zinc-blende GaAs (F-43m), vacancy of As, charge 0, spin 1/2, about Cs symmetry, nucleus: As with 4 Ga at 2.45 to 2.46 Å, 6.28 Å from the atom with the most spin, mean of 2 alike; DD-PBE0 on HSE06 geometries (remark: this charge is never the stable one; rough, as it's sensitive to the k-mesh); eQV_zz/h at the ⁷⁵As nucleus: 8.16 MHz